the reaction RhHF2(g) → RhF2(g) + H(g) was studied in r²SCAN-D4//ωB97X-D3(BJ) (remark: not checked against measurements), where its energy required to break the bond at T = 0 K equals 2.40 eV.
the gas-phase dissociation SeH(OiPr) → SeH + OiPr was studied in PBE0-D3(BJ)//ωB97X-D3(BJ) (remark: not checked against measurements), where its energy required to break the bond at T = 0 K equals 2.10 eV.
Within ωB97M-V//ωB97X-D3(BJ), the gas-phase dissociation NbH3 → NbH2 + H (remark: not checked against measurements; a structure keeps a stray imaginary mode) is found to have an energy required to break the bond at T = 0 K of 2.78 eV.
Within r²SCAN-D4//ωB97X-D3(BJ), the gas-phase dissociation LaCl2(SMe) → LaCl2 + SMe (remark: not checked against measurements) is found to have an energy required to break the bond at T = 0 K of 3.62 eV.
Within r²SCAN-D4//ωB97X-D3(BJ), the dissociation of gaseous Ca(O2CH) into Ca and O2CH (remark: not checked against measurements) is found to have an energy required to break the bond at T = 0 K of 4.81 eV.
the gas-phase dissociation Se(OH)(OMe) → Se(OMe) + OH was studied in ωB97M-V//ωB97X-D3(BJ) (remark: not checked against measurements), where its energy required to break the bond at T = 0 K equals 2.84 eV.
the removal of OH from gaseous SiH2(OH)2 to leave SiH2(OH) was studied in B2GP-PLYP-D3(BJ)//ωB97X-D3(BJ) (remark: not checked against measurements), where its energy required to break the bond at T = 0 K equals 5.56 eV.
the gas-phase dissociation Zn(allyl)Cl → Zn(allyl) + Cl was studied in r²SCAN-D4//ωB97X-D3(BJ) (remark: not checked against measurements), where its energy required to break the bond at T = 0 K equals 4.48 eV.
the B–Br bond in gas-phase BBr was studied in r²SCAN-D4//ωB97X-D3(BJ) (remark: not checked against measurements), where its energy required to break the bond at T = 0 K equals 4.44 eV.
the reaction PH2F(g) → PHF(g) + H(g) was studied in CCSD(T)//ωB97X-D3(BJ) (remark: not checked against measurements), where its energy required to break the bond at T = 0 K equals 3.32 eV.
Within ωB97M-V//ωB97X-D3(BJ), the gas-phase dissociation GaH(NEtMe) → GaH + NEtMe (remark: not checked against measurements) is found to have an energy required to break the bond at T = 0 K of 1.51 eV.
the gas-phase dissociation RuCpH(CO)2 → RuH(CO)2 + Cp was studied in r²SCAN-D4//ωB97X-D3(BJ) (remark: not checked against measurements), where its energy required to break the bond at T = 0 K equals 4.49 eV.
the gas-phase dissociation iPrOH → (CH3)2COH + H (parent molecule: isopropanol) was studied in B2GP-PLYP-D3(BJ)//ωB97X-D3(BJ) (remark: not checked against measurements), where its energy required to break the bond at T = 0 K equals 3.87 eV.
Within B2GP-PLYP-D3(BJ)//ωB97X-D3(BJ), the gas-phase dissociation GeF2(NH2) → GeF(NH2) + F (remark: not checked against measurements) is found to have an energy required to break the bond at T = 0 K of 3.11 eV.
the reaction SbH2(SiH3)(g) → SbH(SiH3)(g) + H(g) was studied in r²SCAN-D4//ωB97X-D3(BJ) (remark: not checked against measurements), where its energy required to break the bond at T = 0 K equals 2.70 eV.
Within CCSD(T)//ωB97X-D3(BJ), the Pb–Cl bond in gas-phase PbCl (remark: not checked against measurements; an atom's spin-orbit lowering may be too small) is found to have an energy required to break the bond at T = 0 K of 3.23 eV.
the reaction C2F3Cl(g) → CFClCF(g) + F(g) (parent molecule: chlorotrifluoroethylene) was studied in r²SCAN-D4//ωB97X-D3(BJ) (remark: not checked against measurements), where its energy required to break the bond at T = 0 K equals 5.30 eV.
Within r²SCAN-D4//ωB97X-D3(BJ), the gas-phase dissociation SnMe3(O2CH) → SnMe3 + O2CH (remark: not checked against measurements) is found to have an energy required to break the bond at T = 0 K of 3.93 eV.
the gas-phase dissociation TiMeCl3 → TiMeCl2 + Cl was studied in PBE0-D3(BJ)//ωB97X-D3(BJ) (remark: not checked against measurements), where its energy required to break the bond at T = 0 K equals 4.16 eV.
Within B2GP-PLYP-D3(BJ)//ωB97X-D3(BJ), the gas-phase dissociation TaOF3 → TaF3 + O (remark: not checked against measurements) is found to have an energy required to break the bond at T = 0 K of 8.08 eV.
Within B2GP-PLYP-D3(BJ)//ωB97X-D3(BJ), the reaction AsCl2(NCO)(g) → AsCl(NCO)(g) + Cl(g) (remark: not checked against measurements) is found to have an energy required to break the bond at T = 0 K of 3.13 eV.
the gas-phase bond fission S2Cl2 → 2 SCl (parent molecule: disulfur dichloride) was studied in r²SCAN-D4//ωB97X-D3(BJ) (remark: not checked against measurements), where its energy required to break the bond at T = 0 K equals 2.72 eV.
Within PBE0-D3(BJ)//ωB97X-D3(BJ), the gas-phase dissociation ScMe2(OH) → ScMe2 + OH (remark: not checked against measurements) is found to have an energy required to break the bond at T = 0 K of 5.33 eV.
Within r²SCAN-D4//ωB97X-D3(BJ), the gas-phase dissociation ZrCpF2 → ZrF2 + Cp (remark: not checked against measurements; a ground state's spin is unsure) is found to have an energy required to break the bond at T = 0 K of 4.47 eV.
Within ωB97M-V//ωB97X-D3(BJ), the gas-phase dissociation GeMe(OMe)2 → GeMe(OMe) + OCH3 (remark: not checked against measurements) is found to have an energy required to break the bond at T = 0 K of 2.03 eV.
Within PBE0-D3(BJ)//ωB97X-D3(BJ), the gas-phase dissociation iPrNH2 → CH3CH(CH2)NH2 + H (parent molecule: isopropylamine) (remark: not checked against measurements) is found to have an energy required to break the bond at T = 0 K of 4.18 eV.
the gas-phase dissociation BCpCl2 → BCpCl + Cl was studied in CCSD(T)//ωB97X-D3(BJ) (remark: not checked against measurements), where its energy required to break the bond at T = 0 K equals 5.10 eV.
Within r²SCAN-D4//ωB97X-D3(BJ), the reaction CF3Cl(g) → CF3(g) + Cl(g) (remark: not checked against measurements) is found to have an energy required to break the bond at T = 0 K of 3.58 eV.
Within B2GP-PLYP-D3(BJ)//ωB97X-D3(BJ), the gas-phase dissociation HfCp(NH2)3 → HfCp(NH2)2 + NH2 (remark: not checked against measurements) is found to have an energy required to break the bond at T = 0 K of 4.39 eV.
the reaction NbS2(g) → NbS(g) + S(g) was studied in B2GP-PLYP-D3(BJ)//ωB97X-D3(BJ) (remark: not checked against measurements), where its energy required to break the bond at T = 0 K equals 5.20 eV.
Within r²SCAN-D4//ωB97X-D3(BJ), the gas-phase dissociation MoO2H2 → MoO2H + H (remark: not checked against measurements) is found to have an energy required to break the bond at T = 0 K of 2.99 eV.
Within r²SCAN-D4//ωB97X-D3(BJ), the gas-phase dissociation GeMeI → GeI + CH3 (remark: not checked against measurements) is found to have an energy required to break the bond at T = 0 K of 2.42 eV.